Computed values

Crystal & Space group & System & observed & Functional & Remark & Result \\
\hline
Fe$_{2}$Se$_{3}$O$_{12}$ & R$\bar{3}$ & - & - & r²SCAN+U & without LO-TO splitting & top zone-centre optical mode 976 1/cm \\
NaI·2H2O & P-1 & - & - & r²SCAN+rVV10 & - & one-dimensional r.m.s. amplitude of vibration of sodium atoms at 0 K 0.077 Å; one-dimensional r.m.s. amplitude of vibration of oxygen atoms at 0 K 0.084 Å; one-dimensional r.m.s. amplitude of vibration of hydrogen atoms at 0 K 0.163 Å; one-dimensional r.m.s. amplitude of vibration of iodine atoms at 0 K 0.053 Å \\
ZnMgO$_{2}$ & P3m1 & - & - & DFT (r2SCAN) & - & average Mg vibrational frequency ω$_{av}$ 360 1/cm; average Zn vibrational frequency ω$_{av}$ 185 1/cm; average O vibrational frequency ω$_{av}$ 451 1/cm \\
WCa$_{3}$O$_{6}$ & R$\bar{3}$ & at 300 kelvin & - & DFT (r2SCAN) & - & third-order anharmonic force in classically sampled thermal configurations as a percent of the harmonic force 16; percentage contribution of four-phonon processes to the scattering of heat-carrying phonons 3; coherences' conductivity κ$_{C}$ as a percentage of total lattice thermal conductivity 7 \\
Cr$_{2}$S$_{3}$O$_{12}$ & R$\bar{3}$ & - & formation enthalpy = -2950 kJ/mol (hexagonal, 298 K) & r²SCAN+U & - & enthalpy of formation -1.79 eV atom⁻¹ \\
Sr$_{4}$Sb$_{6}$O$_{19}$ & I23 & - & - & DFT (r2SCAN) & signs depend on the cell's orientation & piezoelectric constant d14 -8.8 pC/N \\
kukharenkoite-(La) (Ba$_{2}$LaC$_{3}$O$_{9}$F) & - & p-type carriers & - & r²SCAN with spin–orbit coupling & - & absolute Seebeck coefficient S(T = 900 K) at doping level N = 1e+18 cm⁻³ 709 μV K⁻¹; absolute Seebeck coefficient S(T = 900 K) at doping level N = 1e+19 cm⁻³ 511 μV K⁻¹; absolute Seebeck coefficient S(T = 900 K) at doping level N = 1e+20 cm⁻³ 313 μV K⁻¹; absolute Seebeck coefficient S(T = 900 K) at doping level N = 1e+21 cm⁻³ 125 μV K⁻¹ \\
YAs$_{3}$O$_{9}$ & Cc & - & - & DFT (r2SCAN) & - & index of refraction (polarization at polar angle 22° from z, azimuth 0° from x) 1.647; refractive index for polarisation parallel to the b-axis 1.665; index of refraction (polarization at polar angle 68° from z, azimuth 180° from x) 1.681 \\
Hf$_{2}$Na$_{5}$F$_{13}$ & C2/m & - & - & DFT (r2SCAN) & - & high-frequency edge of the phonon DOS 596 1/cm; frequency of the uppermost LO branch as q → 0 596 1/cm; ⟨ω$_{ph}$⟩ 256 1/cm; Debye temperature Θ$_{D}$ based on the mean phonon frequency ⟨ω⟩ 492 K; width of the widest forbidden frequency range between phonon bands 21 1/cm; zero-point energy (ZPE) 47.7 meV per atom \\
SnK$_{2}$O$_{3}$ & Pnma & at 300 kelvin & - & DFT (r2SCAN) & - & 50% quantile of the κ$_{L}$-weighted phonon frequency distribution 67 1/cm; 90% quantile of the κ$_{L}$-weighted phonon frequency distribution 472 1/cm \\
Ru$_{3}$TbB$_{2}$ & P6/mmm & - & - & DFT (r2SCAN) & - & superconducting transition temperature for μ* = 0.10 without 4f moments 4.5 K; superconducting transition temperature for μ* = 0.16 without 4f moments 2.2 K \\
ZnZrO3 & R-3c & - & - & DFT (r2SCAN) & - & Δa/a (%) per 1% ΔV/V 0.21; % change in c per 1% change in cell volume 0.58 \\